Computed values

With r2SCAN meta-GGA, we obtain for polar orthorhombic (Pca21) HfO2 with Mg on 3.12% of the cation sites and compensating vacancies on 1.56% of the O sites ((001) film at -2% biaxial strain, one quasi-random Hf31MgO63 cell, single domain, axis 1 the long one and 3 along the polarization as counted from fluorite) (remark: not checked against measurements) an e33 of -0.49 C/m², an e31 of -0.84 C/m², an e32 of -1.39 C/m², an e15 of -0.06 C/m² and an e24 of 0.75 C/m².

Calculations on wurtzite Al0.67Sc0.33N with B on 16.7% of the cation sites ((0001) film at +3% biaxial strain, one quasi-random Al24Sc16B8N48 cell, single domain) with DFT-LDA (remark: not checked against measurements) yield an e33 of 3.18 C/m², an e31 of -0.47 C/m², an e15 of -0.18 C/m² and an effective thin-film piezoelectric coefficient e31,f of -2.96 C/m².

Calculations on wurtzite Al₀.₈₃Sc₀.₁₇N doped with O (12.5% of anion sites), charge-compensated by cation vacancies (4.17% of cation sites) (no applied stress, one SQS realization with cell contents Al₃₈Sc₈N₄₂O₆, uniformly poled (one domain)) with r2SCAN meta-GGA (remark: not checked against measurements) yield an e33 of 2.20 C/m², an e31 of -0.79 C/m², an e15 of -0.26 C/m² and an effective thin-film piezoelectric coefficient e31,f of -1.84 C/m².

Calculations on wurtzite GaN with La on 16.7% of the cation sites ((0001) film at -1% biaxial strain, one quasi-random Ga40La8N48 cell, single domain) with DFT-LDA (remark: not checked against measurements) yield an e33 of 0.90 C/m², an e31 of -0.65 C/m², an e15 of -0.56 C/m² and an effective thin-film piezoelectric coefficient e31,f of -0.99 C/m².

With r²SCAN+rVV10, we obtain for polar o-HfO₂ with 6.25% of the cations replaced by Bi and 1.56% of the O sites left vacant as compensation (stress-free, one Hf₃₀Bi₂O₆₃ SQS, monodomain, 1 = long axis, 3 = polarization direction with fluorite as the nonpolar reference) (remark: not checked against measurements) an e33 of -1.33 C/m², an e31 of -1.74 C/m², an e32 of -1.52 C/m², an e15 of -0.30 C/m² and an e24 of 0.58 C/m².

Calculations on wurtzite-structure Al₀.₆₇Sc₀.₃₃N with 12.5% of its cation sites occupied by Y (no applied stress, one SQS realization with cell contents Al₂₆Sc₁₆Y₆N₄₈, uniformly poled (one domain)) with HSE06 hybrid DFT (remark: not checked against measurements) yield an e33 of 2.83 C/m², an e31 of -0.78 C/m², an e15 of -0.23 C/m² and an effective thin-film piezoelectric coefficient e31,f of -2.84 C/m².

Calculations on Zn and Ge co-doped wurtzite AlN (4.17% and 4.17% of cation sites, respectively) (no applied stress, one SQS realization with cell contents Al₄₄Zn₂Ge₂N₄₈, uniformly poled (one domain)) with r2SCAN meta-GGA (remark: not checked against measurements) yield an e33 of 1.39 C/m², an e31 of -0.56 C/m², an e15 of -0.30 C/m² and an effective thin-film piezoelectric coefficient e31,f of -0.93 C/m².

With r2SCAN meta-GGA, we obtain for polar o-ZrO₂ with 6.25% of the cations replaced by Sc and 1.56% of the O sites left vacant as compensation (Zr₃₀Sc₂O₆₃ SQS (one configuration), (001) film, in-plane strain 0% biaxial, single domain, long axis labelled 1, polarization axis labelled 3 with its sense taken from the fluorite parent) (remark: not checked against measurements) an e33 of -1.26 C/m², an e31 of -1.62 C/m², an e32 of -1.71 C/m², an e15 of -0.25 C/m² and an e24 of 0.71 C/m².

Calculations on wurtzite-structure ZnO with 2.08% cation-site occupancy by titanium and 2.08% charge-compensating metal-site vacancies (no applied stress, one SQS realization with cell contents Zn₄₆TiO₄₈, uniformly poled (one domain)) with r2SCAN meta-GGA (remark: not checked against measurements) yield an e33 of 1.23 C/m², an e31 of -0.64 C/m², an e15 of -0.48 C/m² and an effective thin-film piezoelectric coefficient e31,f of -1.26 C/m².

With DFT-LDA, we obtain for Mg and Ti co-doped wurtzite AlN (16.7% and 16.7% of cation sites, respectively) ((0001) layer biaxially strained by 0%, one quasi-random Al₃₂Mg₈Ti₈N₄₈ structure, one polar domain) (remark: not checked against measurements) an e33 of 2.11 C/m², an e31 of -0.66 C/m², an e15 of -0.27 C/m² and an effective thin-film piezoelectric coefficient e31,f of -1.78 C/m².

With DFT-LDA, we obtain for polar o-HfO₂ with 3.12% of the cations replaced by Be and 1.56% of the O sites left vacant as compensation (Hf₃₁BeO₆₃ SQS (one configuration), (001) film, in-plane strain +2% biaxial, single domain, long axis labelled 1, polarization axis labelled 3 with its sense taken from the fluorite parent) (remark: not checked against measurements) an e33 of -2.31 C/m², an e31 of -2.16 C/m², an e32 of -1.66 C/m², an e15 of -0.34 C/m² and an e24 of 0.46 C/m².

Calculations on wurtzite-structure GaN with 33.3% of its cation sites occupied by Y ((0001) layer biaxially strained by -3%, one quasi-random Ga₃₂Y₁₆N₄₈ structure, one polar domain) with DFT (PBEsol) (remark: not checked against measurements) yield an e33 of 1.00 C/m², an e31 of -0.79 C/m², an e15 of -0.68 C/m² and an effective thin-film piezoelectric coefficient e31,f of -1.27 C/m².

With DFT-LDA, we obtain for wurtzite-structure GaN with 33.3% of its cation sites occupied by In ((0001) layer biaxially strained by -2%, one quasi-random Ga₃₂In₁₆N₄₈ structure, one polar domain) (remark: not checked against measurements) an e33 of 0.74 C/m², an e31 of -0.72 C/m², an e15 of -0.48 C/m² and an effective thin-film piezoelectric coefficient e31,f of -0.93 C/m².

With DFT-LDA, we obtain for polar orthorhombic (Pca21) Hf0.5Zr0.5O2 with Ge on 3.12% of the cation sites (stress-free, one quasi-random Zr16Hf15GeO64 cell, single domain, axis 1 the long one and 3 along the polarization as counted from fluorite) (remark: not checked against measurements) an e33 of -1.67 C/m², an e31 of -1.45 C/m², an e32 of -1.60 C/m², an e15 of -0.21 C/m² and an e24 of 0.79 C/m².

With r²SCAN+rVV10, we obtain for wurtzite AlN with Be on 8.33% of the cation sites and Si on 8.33% of the cation sites (stress-free, one quasi-random Al40Be4Si4N48 cell, single domain) (remark: not checked against measurements) an e33 of 1.42 C/m², an e31 of -0.55 C/m², an e15 of -0.26 C/m² and an effective thin-film piezoelectric coefficient e31,f of -0.95 C/m².

Calculations on the polar Pca2₁ phase of ZrO₂ doped with N on 3.12% of anion sites and compensated by vacancies on 1.56% of O sites (mechanically free, Zr₃₂O₆₁N₂ cell, monodomain, long axis as 1, polarization as 3, sign of P taken from the fluorite reference) with HSE06 hybrid DFT (remark: not checked against measurements) yield an e33 of -1.02 C/m², an e31 of -1.62 C/m², an e32 of -1.54 C/m², an e15 of -0.24 C/m² and an e24 of 0.63 C/m².

Calculations on wurtzite Al0.67Sc0.33N with Zn on 2.08% of the cation sites and Hf on 2.08% of the cation sites (stress-free, one quasi-random Al30Sc16HfZnN48 cell, single domain) with DFT-LDA (remark: not checked against measurements) yield an e33 of 2.99 C/m², an e31 of -0.82 C/m², an e15 of -0.25 C/m² and an effective thin-film piezoelectric coefficient e31,f of -3.19 C/m².

With DFT (PBEsol), we obtain for Pca2₁ HfO₂ with Ba on 3.12% and Nb on 6.25% of the cation sites (stress-free, one Hf₂₉Nb₂BaO₆₄ SQS, monodomain, 1 = long axis, 3 = polarization direction with fluorite as the nonpolar reference) (remark: not checked against measurements) an e33 of -1.43 C/m², an e31 of -1.88 C/m², an e32 of -1.51 C/m², an e15 of -0.21 C/m² and an e24 of 0.80 C/m².

With DFT (PBEsol), we obtain for wurtzite Al0.83Sc0.17N with Lu on 4.17% of the cation sites (stress-free, one quasi-random Al38Sc8Lu2N48 cell, single domain) (remark: not checked against measurements) an e33 of 2.07 C/m², an e31 of -0.71 C/m², an e15 of -0.31 C/m² and an effective thin-film piezoelectric coefficient e31,f of -1.75 C/m².

With r²SCAN+rVV10, we obtain for Mg and Zr co-doped wurtzite GaN (8.33% and 8.33% of cation sites, respectively) ((0001) layer biaxially strained by +2%, one quasi-random Ga₄₀Mg₄Zr₄N₄₈ structure, one polar domain) (remark: not checked against measurements) an e33 of 1.59 C/m², an e31 of -0.32 C/m², an e15 of -0.20 C/m² and an effective thin-film piezoelectric coefficient e31,f of -0.87 C/m².

With DFT (PBEsol), we obtain for Mg and Hf co-doped wurtzite Al₀.₇₅Sc₀.₂₅N (4.17% and 4.17% of cation sites, respectively) (no applied stress, one SQS realization with cell contents Al₃₂Sc₁₂Hf₂Mg₂N₄₈, uniformly poled (one domain)) (remark: not checked against measurements) an e33 of 2.55 C/m², an e31 of -0.75 C/m², an e15 of -0.28 C/m² and an effective thin-film piezoelectric coefficient e31,f of -2.40 C/m².

Calculations on polar orthorhombic (Pca21) ZrO2 with Be on 6.25% of the cation sites and compensating vacancies on 3.12% of the O sites (stress-free, one quasi-random Zr30Be2O62 cell, single domain, axis 1 the long one and 3 along the polarization as counted from fluorite) with r2SCAN meta-GGA (remark: not checked against measurements) yield an e33 of -0.82 C/m², an e31 of -1.40 C/m², an e32 of -1.29 C/m², an e15 of -0.21 C/m² and an e24 of 0.58 C/m².

Calculations on wurtzite-structure AlN with 4.17% of its cation sites occupied by La (no applied stress, one SQS realization with cell contents Al₄₆La₂N₄₈, uniformly poled (one domain)) with r2SCAN meta-GGA (remark: not checked against measurements) yield an e33 of 1.50 C/m², an e31 of -0.56 C/m², an e15 of -0.40 C/m² and an effective thin-film piezoelectric coefficient e31,f of -1.00 C/m².

Calculations on Zn and Si co-doped wurtzite GaN (8.33% and 8.33% of cation sites, respectively) ((0001) layer biaxially strained by -2%, one quasi-random Ga₄₀Zn₄Si₄N₄₈ structure, one polar domain) with DFT (PBEsol) (remark: not checked against measurements) yield an e33 of 0.49 C/m², an e31 of -0.65 C/m², an e15 of -0.39 C/m² and an effective thin-film piezoelectric coefficient e31,f of -0.77 C/m².

With DFT (PBEsol), we obtain for wurtzite Al0.67Sc0.33N with Y on 16.7% of the cation sites ((0001) film at +3% biaxial strain, one quasi-random Al24Sc16Y8N48 cell, single domain) (remark: not checked against measurements) an e33 of 3.11 C/m², an e31 of -0.88 C/m², an e15 of -0.07 C/m² and an effective thin-film piezoelectric coefficient e31,f of -4.00 C/m².

Calculations on wurtzite-structure AlN with 4.17% of its cation sites occupied by Yb (no applied stress, one SQS realization with cell contents Al₄₆Yb₂N₄₈, uniformly poled (one domain)) with DFT-LDA (remark: not checked against measurements) yield an e33 of 1.72 C/m², an e31 of -0.68 C/m², an e15 of -0.37 C/m² and an effective thin-film piezoelectric coefficient e31,f of -1.28 C/m².

With DFT-LDA, we obtain for wurtzite GaN with Nd on 8.33% of the cation sites (stress-free, one quasi-random Ga44Nd4N48 cell, single domain) (remark: not checked against measurements) an e33 of 1.04 C/m², an e31 of -0.52 C/m², an e15 of -0.35 C/m² and an effective thin-film piezoelectric coefficient e31,f of -0.85 C/m².

Calculations on polar o-ZrO₂ with 3.12% of the cations replaced by Sr and 1.56% of the O sites left vacant as compensation (Zr₃₁SrO₆₃ SQS (one configuration), (111) film, in-plane strain -3% biaxial, single domain, long axis labelled 1, polarization axis labelled 3 with its sense taken from the fluorite parent) with r²SCAN+rVV10 (remark: not checked against measurements) yield an e33 of -3.00 C/m², an e31 of -1.25 C/m², an e32 of -2.65 C/m², an e15 of -0.13 C/m² and an e24 of 0.71 C/m².

Calculations on polar orthorhombic (Pca21) HfO₂ with Ti on 6.25% of the cation sites (Hf₃₀Ti₂O₆₄ SQS (one configuration), (001) film, in-plane strain +1% biaxial, single domain, long axis labelled 1, polarization axis labelled 3 with its sense taken from the fluorite parent) with DFT (PBEsol) (remark: not checked against measurements) yield an e33 of -2.01 C/m², an e31 of -3.13 C/m², an e32 of -2.07 C/m², an e15 of -0.61 C/m² and an e24 of 0.52 C/m².

With DFT-LDA, we obtain for wurtzite Al0.75Sc0.25N with O on 12.5% of the anion sites and compensating vacancies on 4.17% of the cation sites (stress-free, one quasi-random Al34Sc12N42O6 cell, single domain) (remark: not checked against measurements) an e33 of 2.22 C/m², an e31 of -0.64 C/m², an e15 of -0.26 C/m² and an effective thin-film piezoelectric coefficient e31,f of -1.87 C/m².

With DFT (PBEsol), we obtain for charge-compensated La/Y co-doped polar orthorhombic ZrO₂ (Pca2_1) with La on 3.12% and Y on 3.12% of cation sites and vacancies on 1.56% of O sites (stress-free, one Zr₃₀LaYO₆₃ SQS, monodomain, 1 = long axis, 3 = polarization direction with fluorite as the nonpolar reference) (remark: not checked against measurements) an e33 of -1.60 C/m², an e31 of -1.36 C/m², an e32 of -1.87 C/m², an e15 of -0.22 C/m² and an e24 of 0.72 C/m².

With r2SCAN meta-GGA, we obtain for polar orthorhombic (Pca21) HfO2 with uncompensated vacancies on 3.12% of the O sites ((001) film at -2% biaxial strain, Hf32O62 cell, single domain, axis 1 the long one and 3 along the polarization as counted from fluorite) (remark: not checked against measurements) an e33 of -0.93 C/m², an e31 of -0.97 C/m², an e32 of -1.43 C/m², an e15 of -0.05 C/m² and an e24 of 0.79 C/m².